Calculated properties

Mg2Ba2Te3Se (space group Pm) was studied in PBEsol, where its K0 equals 40 GPa. Within r²SCAN, AlGa2NAs2 (space group Cm) is found to have a K0 of 95 GPa. SnMgLi2S4 (space group P2/m) was studied in PET-OMat-S (machine-learned potential), where its K0 equals 49 GPa. Au5Os (space group Cmmm) was studied in PBEsol, where its K0 equals 202 GPa. Within MACE-MPA-0 (machine-learned potential), Z-phase TaCrN (space group P4/nmm) is found to have a K0 of 267 GPa. Ru5TaSi4 (space group P4/mmm) was studied in HSE06, where its K0 equals 290 GPa. MgSiPAs (space group I212121) was studied in BEEF-vdW, where its K0 equals 65 GPa. Within HSE06, Pt2ZnGa2 (space group P-3m1) is found to have a K0 of 149 GPa.